DFT results

DFT-PBEsol predicts that Ag3VSSe3 (R3m) has a hole mass (harmonic mean over directions) of 0.599 m_e, a shear modulus (Hill average) of 10.57 GPa, a Young's modulus (Hill average) of 28.03 GPa, an elastic constant C11 of 38.22 GPa and an elastic constant C12 of 17.18 GPa. optB88-vdW predicts that ordered Ca0.5Sr0.5S0.5Te0.5 (R3m) has a hole mass (harmonic mean over directions) of 0.415 m_e. LMBJ gives AlB4N5 (R3m) a hole mass (harmonic mean over directions) of 1.016 m_e. DFT-r2SCAN gives TiGeSi2O8 (Immm) a hole mass (harmonic mean over directions) of 1.480 m_e, a highest zone-centre vibration of the computed cell of 908.6 cm⁻¹ and an energy of mixing from GeSiO4 and TiSiO4 in the Cmmm structure of 26.37 meV/atom.